α-AlF3(01-12) with one added AlF3 unit, ligand transfer F* + SiCl(CH3)3 → Cl* + SiF(CH3)3, which hands Cl to the added Al atom (originally bonded to 5 F), 1.92 nm² cell
functional: r²SCAN+rVV10
remark: not checked against measurements
pre-reaction adsorption energy, negative for a bound state: -1.15 eV
ΔE$_{rxn}$ (separated reactants → separated products): -0.08 eV
energy of the adsorbed products relative to the separated reactants, before desorption: -0.76 eV
energy to desorb the gaseous product: 0.68 eV